Simulation summary

tetragonal AuMoZr2 (space group P4/mmm, no. 123) | r2SCAN+SOC | DOS near E_F (about ±0.2 eV): 0.755 states/eV per atom | Fermi-surface average of v_F: 3.864 10⁵ m/s
Cd9Li (space group P4/mmm) | SOGGA | DOS near E_F (about ±0.2 eV): 0.322 states/eV per atom
tetragonal AlZnY2 (space group P4/mmm, no. 123) | rSCAN | DOS near E_F (about ±0.2 eV): 0.542 states/eV per atom | Fermi-surface average of v_F: 3.858 10⁵ m/s
tetragonal BiTl4Sb3 (space group I4/mmm, no. 139) | HSE06+D3(BJ) | DOS near E_F (about ±0.2 eV): 0.383 states/eV per atom
Sb2AlP2As (space group P-3m1) | WC | DOS near E_F (about ±0.2 eV): 0.379 states/eV per atom
hexagonal AlPtSc (space group P-62m, no. 189), cell parameters taken from ScPtGa | DFT (PBEsol) | DOS near E_F (about ±0.2 eV): 0.652 states/eV per atom
tetragonal GaInPt2 (space group P4/mmm, no. 123) | r2SCAN+SOC | DOS near E_F (about ±0.2 eV): 0.391 states/eV per atom
tetragonal BiIn2Au2Sb (space group P-4m2, no. 115), +1% (001) biaxial strain | DFT (PBEsol) | DOS near E_F (about ±0.2 eV): 0.359 states/eV per atom | strain energy per atom: 1.574 meV/atom | mean in-plane normal stress in the tension-positive convention: 1.005 GPa
TaWSe2Te2 (space group P3m1), +1% biaxial strain in the (0001) plane | rVV10 | DOS near E_F (about ±0.2 eV): 0.534 states/eV per atom | strain energy per atom: 2.355 meV/atom | mean in-plane normal stress in the tension-positive convention: 1.523 GPa
Mg3Ti2Ru (space group P4/mmm) | optB88-vdW | DOS near E_F (about ±0.2 eV): 1.044 states/eV per atom
orthorhombic Pb4GeSn3 (space group Amm2, no. 38), -1.6% (010) biaxial strain | DFT (LDA) | DOS near E_F (about ±0.2 eV): 0.161 states/eV per atom | strain energy per atom: 4.116 meV/atom | mean in-plane normal stress in the tension-positive convention: -1.105 GPa
orthorhombic PdNi2S4 (space group Cmmm, no. 65), at 3 GPa | DFT (LDA) | DOS near E_F (about ±0.2 eV): 0.565 states/eV per atom